Calculations on MgYPdAg (space group F4̄3m, #216) with DFT-PBEsol (remark: without LO-TO splitting) yield an ω_max(Γ) of 222 1/cm.

With MACE-MPA-0 (machine-learned potential), we obtain for Ta₃Ru₄Al (space group R3̄m, #166) (remark: without LO-TO splitting) an ω_max(Γ) of 289 1/cm.

With PET-OMat-S+D3(BJ) (machine-learned potential), we obtain for RbKAuAs (space group Ama2) (remark: without LO-TO splitting) an ω_max(Γ) of 208 1/cm.

With DFT-r2SCAN, we obtain for Rh₄Ni (space group R3̄m, #166) (remark: without LO-TO splitting) an ω_max(Γ) of 260 1/cm.